compound; space group; functional; remark; formation energy [eV per atom]
tetragonal AuCaAs; I4_1md; hybrid DFT (HSE06); doubtful: it includes the strain energy of another functional's geometry; -0.86
Cr2Ru5Ir; I4/mmm; DFT (LDA); "not the ground state; doubtful: it includes the strain energy of another functional's geometry"; 0.05